Compound & Space group & System & Theory & Calculated energy gap [eV] \\
\hline
C$_{8}$H$_{7}$BrO$_{2}$ & No. 2 & pressure: 2 GPa & DSH & 4.50 \\